Formula	Space group	Method	Formation energy from the elements [eV/atom]
Ag2SnCl6	P-31m	r2SCAN+rVV10	-0.96